Calculated properties

Crystal & Symmetry & Case & Theory & Remark & Result \\
\hline
AlTaSi & - & slab cut parallel to the (0001) plane, ~11 Å thick & MS0 & - & electron work function 3.9 eV \\
Ga$_3$NiIr$_2$Ti$_3$ & P$\bar{6}$2m, no. 189 & - & r2SCAN & - & density of states N(E) averaged over approximately E$_F$ ± 0.4 eV 0.355 states/eV per atom; G$_H$ 96.36 GPa; Young's modulus (Voigt–Reuss–Hill average) 247.0 GPa; elastic tensor component C$_{11}$ 326.9 GPa; elastic tensor component C$_{12}$ 143.4 GPa; elastic tensor component C$_{13}$ 121.3 GPa \\
GaBPSb & Cm, no. 8 & Se-for-P substitution (next to 1 B), 1 out of 6 & LDA & - & density of states N(E) averaged over approximately E$_F$ ± 0.4 eV 0.178 states/eV per atom \\
Al$_2$TeSe$_4$ & I4/m, no. 87 & - & PBEsol+D3(BJ) & - & volume per atom 24 Å^3/atom \\
(110) AlPdCoSc surface & F$\bar{4}$3m, no. 216 & 4.3 Å thin film & PBEsol+DMFT & - & largest screened d-shell local moment in the paramagnetic phase 0.197 Bohr magnetons; largest unscreened (instantaneous) d-shell local moment 1.397 Bohr magnetons; quasi-particle mass in units of the bare band mass 1.248 \\
SiTe & Cmc2$_1$, no. 36 & - & r2SCAN+D3(BJ) & - & volume per atom 29 Å^3/atom \\
BaInGa2Ge & C2 & (100) surface, 9.7 Å film & r2SCAN & doubtful: it includes the strain energy of another functional's geometry & surface energy σ 0.5 J/m^2 \\
AlZr$_4$C$_2$Sb & P$\bar{6}$m2, no. 187 & neutral Al on the Zr site (site 2 of 2), 32 atoms per supercell & BEEF-vdW & - & density of states N(E) averaged over approximately E$_F$ ± 0.4 eV 0.439 states/eV per atom \\